Computed values

| Compound | Space group | System | Method | Computed energy band gap [eV] |
|---|---|---|---|---|
| tetragonal Zn3Se2Te | I-4m2, No. 119 | - | LDA+SOC | 0.62 |
| trigonal MgCd2S3 | P3m1, No. 156 | (0001) plane strained biaxially by +2.4% | HSE06@PBE | 2.45 |